| compound | space group | functional | atomic volume [Å^3/atom] |
|---|---|---|---|
| LaZn<sub>3</sub>Ga | I4mm | r²SCAN | 19.4 |
| FePd5As | P4/mmm | r²SCAN | 15.3 |